tetragonal AlCSiY<sub>2</sub> [P4/mmm], with the lattice vectors of Y<sub>2</sub>GaAlC by r2SCAN -> average nearest-neighbour interatomic distance 2.406 Å, average nearest-neighbor distance at the 22-coordinate Si site 3.604 Å
hexagonal BaCCsFO<sub>3</sub> [P-6m2] by vdW-DF-cx (remark: doubtful: it includes the strain energy of another functional's geometry) -> formation energy -2.6 eV per atom